DFT results

Formula, Symmetry, Theory, Result
SnIn3Sr3, "C2/m, no. 12", r2SCAN, "ωp 1.85 eV; root-mean-square Fermi velocity 3.29 ×10⁵ m/s; resistivity–mean free path product (ρλ) 51.8 ×10⁻¹⁶ Ω m²; min. plasma freq. 1.04 eV; ωp,max 2.81 eV; resistivity–mean free path product along the best axis 24.1 ×10⁻¹⁶ Ω m²"
TmBe13, Fm-3c, r2SCAN, ωp 4.26 eV; root-mean-square Fermi velocity 6.11 ×10⁵ m/s; resistivity–mean free path product (ρλ) 17.5 ×10⁻¹⁶ Ω m²